Calculated properties

rev-vdW-DF2 predicts that the splitting of adsorbed SiCl$_{3}$F into adsorbed SiCl$_{2}$F and one chlorine adatom on the silicon-terminated (10$\bar{1}$1) plane of hexagonal MoSi$_{2}$ (remark: not checked against measurements) has a reaction energy relative to isolated adsorbed species, without coadsorbate interactions of -0.86 eV.